* complex formation equilibrium NH3 + [Mn(NH3)3(H2O)3]²⁺ ⇌ [Mn(NH3)4(H2O)2]²⁺ + H2O in aqueous medium: PBE0-D3(BJ)/SMD//B3LYP-D4 with no outer waters (remark: the same calculation in ωB97M-V/SMD missed its lab check; the method's mean absolute error on like measurements is 8.8 log units) base-10 logarithm of the binding constant K at 25 °C 3.1
* F⁻ coordination to aqueous [YF3(H2O)4] forming [YF4(H2O)3]⁻ with loss of H2O: ωB97M-V/SMD//B3LYP-D4 with 12 explicit outer waters (remark: this method missed its lab check; the method's mean absolute error on like measurements is 1.8 log units) base-10 logarithm of the binding constant K at 25 °C 2.3, ΔG°_rxn(25 °C) -13.1 kJ mol⁻¹